{"compound": "zinc-blende ZnS", "space_group": "F-43m, no. 216", "system": "nearest-neighbor Ag_Zn–V_S pair, q = +1", "method": "r²SCAN", "S Bader charge averaged over 3 atoms located 3.0 Å from the center of the defect [e]": -0.89, "Zn Bader charge averaged over 3 atoms located 3.6 Å from the center of the defect [e]": 0.91, "S Bader charge averaged over 4 atoms located 4.1 Å from the center of the defect [e]": -0.93, "Zn Bader charge (one atom, 4.6 Å from the defect center) [e]": 0.94, "Zn Bader charge averaged over 2 atoms located 4.7 Å from the center of the defect [e]": 0.94, "S Bader charge averaged over 3 atoms located 5.0 Å from the center of the defect [e]": -0.93}